HgMo2Te4 (R-3m, No. 166); r2SCAN+rVV10; total magnetic moment per atom 0.00 μ_B/atom
Mg6VMn3Fe5H30 (P1, No. 1); r2SCAN; total magnetic moment per atom 0.00 μ_B/atom
CrTi2N3 (P4/nmm, No. 129); r2SCAN; total magnetic moment per atom 0.00 μ_B/atom
Y2Ga3Al3(BO3)8 (P1, No. 1); HSE06; total magnetic moment per atom 0.00 μ_B/atom
LaRhSi (P4/nmm, No. 129); r2SCAN; total magnetic moment per atom 0.00 μ_B/atom
Mn3Al (Fm-3m, No. 225); r2SCAN; total magnetic moment per atom 0.94 μ_B/atom
KCu3Zr2O6 (C2/m); r2SCAN; total magnetic moment per atom 0.00 μ_B/atom
Ta4Rh9Pt7 (Pmm2, No. 25); r2SCAN; total magnetic moment per atom 0.00 μ_B/atom
Ta14AuS2 (R-3, No. 148); r2SCAN; total magnetic moment per atom 0.00 μ_B/atom
RbLiO (I41/acd, No. 142); HSE06; total magnetic moment per atom 0.00 μ_B/atom
Y6ZrTe8 (P-1); r2SCAN (remark: the magnetic order is undecided); total magnetic moment per atom 0.05 μ_B/atom
ThCoC2 (Amm2, No. 38); r2SCAN; total magnetic moment per atom 0.00 μ_B/atom
Sc3Pb2N2 (R-3m); r2SCAN+rVV10; total magnetic moment per atom 0.09 μ_B/atom
HfSn6O8 (R-3, No. 148); r2SCAN; total magnetic moment per atom 0.00 μ_B/atom
PdSn7Si16O48 (P2, No. 3); r2SCAN; total magnetic moment per atom 0.00 μ_B/atom
Zn15Ti16RuO48 (R3, No. 146); HSEsol; total magnetic moment per atom 0.00 μ_B/atom